| compound | system | functional | remark | result |
|---|---|---|---|---|
| Sr_Pb at the 180° domain wall parallel to (100) in the tetragonal phase of PbTiO₃ | with a and b clamped to SrTiO3, charge 0, defect at (0, 0, 0) of the non-polar parent's cell, one defect per 65 Å² of wall | r2SCAN+rVV10 | not checked against measurements | defect binding energy at the domain wall, where positive values favor binding 0.126 eV; magnitude of the defect energy difference between the two domains 0.001 eV |
| missing O atom at the (100) 180° domain wall of ferroelectric orthorhombic Hf₀.₅Zr₀.₅O₂ (space group Pca2₁) | with the tetragonal pattern reversed and the polar layers in register, cations ordered in planes that alternate along c, charge +2, defect at (0.25, 0.25, 0.25) of the non-polar parent's cell, 4-fold O site, one defect per 51 Å² of wall | HSE06 on r2SCAN+rVV10 geometries | not checked against measurements; the wall slides freely from some places; uncorrected for its images' field, which can attract the wall | defect binding energy at the domain wall, where positive values favor binding 0.422 eV |